At the r2SCAN level, barium europium niobium oxide (Ba2EuNbO6) in C2/c shows a net magnetization of 0.45 T.

At the r2SCAN+U level, FeP2O7 in P2_1/m shows a net magnetization of 0.50 T and a spin polarization at the Fermi level of -100 %.

According to r2SCAN, lithium silver chloride (Li3Ag2Cl6) in C2/m has a net magnetization of 0.053 T and a spin polarization at the Fermi level of -99 %.

According to r2SCAN, Ag6AuF12 in P-1 has a net magnetization of 0.040 T.

According to r2SCAN, L12 Fe3Ni has a net magnetization of 2.29 T and a spin polarization at the Fermi level of -74 %.

According to r2SCAN, intermetallic Co3Pd in I4/mmm has a net magnetization of 1.49 T and a spin polarization at the Fermi level of -59 %.

At the r2SCAN level, intermetallic Ni15Zn4Al in P4/mmm shows a net magnetization of 0.36 T and a spin polarization at the Fermi level of -61 %.

According to r2SCAN, intermetallic MnNi4 in I4/m has a net magnetization of 1.36 T and a spin polarization at the Fermi level of -58 %. In experiments on Ni0.8Mn0.2 (alloy), the saturation moment per atom is 0.43 μB (96 K, at elevated temperature, not extrapolated to 0 K, magnetization).